Calculated properties

Task: estimate the RPBE at r2SCAN's lattice result for the oxygen self-interstitial next to a substitutional aluminum impurity at the gallium site in monoclinic gallium oxide (charge state 0, 6-fold coordinated Ga site and 3-fold coordinated O site, C1 symmetry).
Answer: length of the defect's O-O bond from a single-k-point calculation in a supercell of 80 sites 1.466 Å and mean bond length d_Al–O from the defect Al to its 4 nearest O atoms (80-atom host supercell, 1×1×1 k-mesh) 1.878 Å